Calculations on Ni₂AgIn₃ (No. 65) with GGA-PBEsol yield a volume of 18.4 Å³ per atom.